DFT results

Calculations on Ti2FeNiRh2Al2 (space group P-4m2) with r2SCAN meta-GGA yield a principal component of the electric field gradient at the nickel site of 0.06 ×10²¹ V/m², a η<sub>Q</sub>(Ni) of 0.00, a magnitude of e²qQ/h at the Ni site of 0.218 MHz, a highest-frequency Ni NQR line of 0.109 MHz, a principal component of the electric field gradient at the aluminum site of -0.30 ×10²¹ V/m² and a η<sub>Q</sub>(Al) of 0.84.